Computed values

Crystal, Symmetry, System, Theory, Remark, Result, experiment
titanium beryllium silicide (TiBeSi), "P6̄m2, #187", -, DFT-r2SCAN, -, shear modulus 110 GPa; Young's modulus 262 GPa, -
calcium aluminum oxide (CaAl₂O₄), "R3, #146", -, DFT-r2SCAN, -, "electronic permittivity 2.15; lowest optical vibration at Γ 80 cm⁻¹; highest vibration at Γ, with the longitudinal shift 990 cm⁻¹", -
CuNi₄Ti₄ScGe₅, "Imm2, #44", -, DFT-HSE06, -, volume 15.2 Å³/atom, -
Si₃B₄O₁₂, "I4̄3d, #220", temperature: 300, DFT-r2SCAN, -, lattice thermal conductivity in its best direction at 300 K by the Boltzmann equation in r2SCAN 1.34 W/(m K); mean lattice thermal conductivity with one isotope of each element at 300 K by the Boltzmann equation in r2SCAN 1.35 W/(m K); share of the heat-carrying phonons' scattering that is by four-phonon collisions at 300 K by the Boltzmann equation in r2SCAN 39.9 %; free path beyond which half of the heat is carried at 300 K by the Boltzmann equation in r2SCAN 4.2 nm; lattice thermal conductivity along a at 300 K by the Boltzmann equation in r2SCAN 1.34 W/(m K); lattice thermal conductivity along b at 300 K by the Boltzmann equation in r2SCAN 1.34 W/(m K), -
ZnMnS2, P-4m2, temperature: 300, Boltzmann equation in r²SCAN+rVV10, -, "mean width of the phonons, as a share of their frequency, at 300 K by the Boltzmann equation in r2SCAN 1.61 %; share of the lattice thermal conductivity that is tunnelling between modes at 300 K by the Boltzmann equation in r2SCAN 0.55 %", -
Nb9Bi, P4/nmm, (001) surface, DFT-r2SCAN, -, work function 4.13 eV, -
strontium zinc oxide (SrZnO₂), "P3m1, #156", -, DFT-r2SCAN, -, electronic permittivity by r2SCAN 3.95, -
terbium copper sulfide (TbCuS₂), "P2₁/c, #14", -, DFT-r2SCAN, -, bulk modulus 88 GPa, -
In2TiMoO8, P2, "gap: HSE06, wavelength: 248, period: 100, width: 30, height: 150", "Meep, on r²SCAN with the gap of HSE06", -, wire-grid extinction ratio at 248 nm 27.7 dB; wire-grid transmittance at 248 nm 46 %, -
Ti₃ON, "Imm2, #44", -, DFT-r2SCAN, -, bulk modulus 205 GPa, -
Hf₄In₂Na₃N₈F, "R3̄m, #166", -, Boltzmann equation in the hybrid HSE06, -, "share of the lattice thermal conductivity that is tunnelling between modes at 300 K by the Boltzmann equation in HSE06 2.81 %; ratio of the lattice thermal conductivity in HSE06 at 300 K in the best direction to that in the worst 7.2; lattice thermal conductivity in HSE06 at 300 K in the worst direction 1.78 W/(m K); mean width of the phonons, as a share of their frequency, in HSE06 at 300 K 1.8 %; mean lattice thermal conductivity at 300 K by the Boltzmann equation in HSE06 9.15 W/(m K)", -
scandium hafnium titanium nitride (ScHfTiN₃), "Imm2, #44", -, DFT-r2SCAN, -, shear modulus 184 GPa; Young's modulus 446 GPa, -
Sr-Ni compound SrNi₉, "P1̄, #2", -, DFT-r2SCAN, the magnetic order is undecided, net moment 0.61 μB/atom, -
Cs₃H₂I(011̄1) surface, "P3̄m1, #164", -, r²SCAN+rVV10, -, surface energy 0.19 J/m2, -
Sc₂K₃As₃O₁₂, "Ia3̄d, #230", temperature: 300, "Boltzmann equation in PET-MAD, on a structure that the potential relaxed and DFT didn't", -, "mean lattice thermal conductivity at 300 K by the Boltzmann equation in a learned potential 4.60 W/(m K); lattice thermal conductivity in its best direction at 300 K by the Boltzmann equation in a learned potential 4.60 W/(m K); lattice thermal conductivity in its worst direction at 300 K by the Boltzmann equation in a learned potential 4.60 W/(m K); ratio of the best direction's lattice thermal conductivity to the worst's at 300 K by the Boltzmann equation in a learned potential 1.00; mean lattice thermal conductivity with one isotope of each element at 300 K by the Boltzmann equation in a learned potential 4.61 W/(m K); mean width of the phonons, as a share of their frequency, at 300 K by the Boltzmann equation in a learned potential 1.43 %", -
Ti₄BiCa₂LiO₁₂, "P4₂mc, #105", -, r²SCANh, -, volume 11.1 Å³/atom, -
Mo-Ru compound Mo₅Ru, "P3̄m1, #164", -, r²SCAN+rVV10, -, net moment 0.00 μB/atom, -
calcium aluminum titanium nitride (CaAl₄Ti₅N₁₀), "P3m1, #156", spin-orbit: if heavy, linear response in r²SCAN, -, electron-phonon coupling λ 1.01, -
κ-Ga2O3, Pna21, -, DFT-PBEsol, -, net moment 0.00 μB/atom, -
barium rhenium oxide (BaRe₂O₈), "P31m, #157", -, DFT-r2SCAN, -, density 5.87 g/cm³; energy above competing phases -192 meV/atom; cohesive energy 5.83 eV/atom, BaRe2O8 (phase not stated): density = 5.91 g/cm³
Ge9Si, I-4, -, DFT-r2SCAN, -, density 5.03 g/cm³; energy above competing phases 3 meV/atom; cohesive energy 3.96 eV/atom, -
Nb₂Ti₂Bi₂SrO₁₂, "P4̄m2, #115", -, DFT-r2SCAN, -, energy of formation -2.55 eV/atom, -
silver bismuth oxide (AgBiO₂), "R3̄m, #166", -, optB86b-vdW, -, energy of formation -0.81 eV/atom, -
barium bismuth oxide (Ba₃Bi₄O₁₂), "Im3̄m, #229", -, DFT-r2SCAN, -, shear modulus 74 GPa; Young's modulus 185 GPa, -